Within r²SCAN+SOC, the (110) facet of AlFe2W (#123) (4.0-Å-thick slab) is found to have a theoretical E_gap of 0.00 eV.
BaMnP2Rh (#119) was studied in DFT (r2SCAN), where its density of states N(E) averaged over approximately E_F ± 0.2 eV equals 0.502 states/eV per atom, its VRH shear modulus G equals 52.18 GPa, its Young's modulus (Voigt–Reuss–Hill average) equals 131.8 GPa, its stiffness matrix element C11 equals 191.9 GPa, its stiffness matrix element C12 equals 69.15 GPa and its stiffness matrix element C13 equals 58.16 GPa.
Within PET-OMAD-S (machine-learned potential), Al3PdTa2 (#194) (remark: without LO-TO splitting) is found to have a highest optical phonon frequency at Γ of 520 1/cm.
Within DFT (PBEsol), a Hg-on-In substitution (HgIn) in thortveitite-type indium pyrosilicate (1/6 substitution) is found to have a substitution energy E_sub of 4.76 eV.
An Au-on-Pt substitution (AuPt) (site 2 of 2) in D0a NbPt3 (1/24 substitution) was studied in TM, where its density of states N(E) averaged over approximately E_F ± 0.4 eV equals 0.580 states/eV per atom.
Within HSE06+D3, a sheet of GaInSe2 (#25) (1 layer thick) is found to have an average nearest-neighbour interatomic distance of 2.513 Å, a distance between the outermost atomic planes of 5.256 Å, a unit-cell edge length a of 3.889 Å and a unit cell dimension b of 6.771 Å.
Within PET-OMat-S (machine-learned potential), the (10-10) facet of F6MnPt (#148) (4.5-Å-thick slab) (remark: not the ground state) is found to have a surface energy γ of 0.56 J/m².
Within SOGGA, a neutral La-on-Pd antisite (site 1 of 3) in La2PtPd5 (Pbam) (32-atom cell) is found to have a density of states N(E) averaged over approximately E_F ± 0.4 eV of 0.273 states/eV per atom.
A neutral vacancy on the N sublattice (VN) (next to 3 Mg and 3 Nb) in Mg4N8Nb3Zr (#166) (32-atom simulation cell) was studied in optB86b-vdW, where its density of states N(E) averaged over approximately E_F ± 0.4 eV equals 0.289 states/eV per atom.
Within DFT (r2SCAN), a neutral vacancy on the In sublattice (VIn) (10-fold site) in Ba3In5 (#194) (32-atom simulation cell) is found to have a mean outward relaxation of the nearest neighbours around the defect of 0.005 Å and a largest displacement of a host atom of 0.218 Å.
The (110) surface of Ba2SrGa (P4/mmm) (14.5 Å film) was studied in MS-PBEl, where its density of states N(E) averaged over approximately E_F ± 0.2 eV equals 0.856 states/eV per atom.
Within DFT (r2SCAN), a neutral vacancy on the F sublattice (VF) (2-fold site) in F7FrTl2 (#65) (30-atom supercell, referenced to the pure elements) is found to have a ΔE_f of 3.12 eV.
Within hybrid DFT (HSE06), Ir4Ni4Pd (#139) is found to have a volume per atom of 13.1 Å³/atom.
Within SevenNet-l3i5 (machine-learned potential), the (100) facet of CoNi4Si10 (#87) (8.5-Å-thick slab) is found to have a surface energy γ of 1.24 J/m².
Within hybrid DFT (HSE06), the (001) surface of NbCuTe2 (P21/m) (6.9 Å film) is found to have a theoretical E_gap of 0.00 eV.
Within r²SCAN+D3(BJ)+SOC, a neutral Sb vacancy (next to 1 Al and 3 Ga) in Ga2AlSb3 (Cm) (36-atom cell, from the pure elements) (remark: doubtful: it includes the strain energy of another functional's geometry) is found to have a ΔE_f of 3.37 eV.
The (101) facet of Ga4MoRh5 (#123) (11.3-Å-thick slab) was studied in DFT (r2SCAN), where its surface energy γ equals 2.15 J/m².
Within HSE12, Cd substituting for Mn in Li2MnBr5 (Cm) (1 in 4) is found to have a theoretical maximum bandgap in the neighbourhood of the Fermi energy of 1.688 eV, a theoretical energy gap between occupied and unoccupied states of 0.924 eV, a net μ_spin per cell of 3 μB and a highest spin magnetic moment among all atomic sites of 4.086 μB.
The (100) facet of AlAu2BaGa (#129) (9.2-Å-thick slab) was studied in OFR2, where its work function Φ equals 3.43 eV.
The (0001) facet of Ag2Cl6Zr (#148) (11.7-Å-thick slab) was studied in DFT (PBEsol), where its E_vac − E_CBM equals 4.42 eV.
Within hybrid DFT (HSE06), a Pd-on-Pt substitution (PdPt) (site 1 of 2) in Pt3Rh (#123) (+2.4% biaxial strain in the (001) plane, 1/24 doping) (remark: doubtful: it includes the strain energy of another functional's geometry) is found to have a substitution energy E_sub of 0.01 eV.
Within hybrid DFT (HSE06), a neutral Sr vacancy (12-fold site) in BaSr8As6 (R-3) (30-atom cell, from the pure elements) (remark: doubtful: it includes the strain energy of another functional's geometry) is found to have a ΔE_f of 3.20 eV.
A neutral O interstitial in ZrTi2Sn2S10 (P3m1) (45-atom cell, from the pure elements) was studied in rVV10, where its ΔE_f equals -1.20 eV.
Co3Ge2Ru3Si (#189) was studied in PET-OMat-S (machine-learned potential), where its compression modulus equals 195 GPa.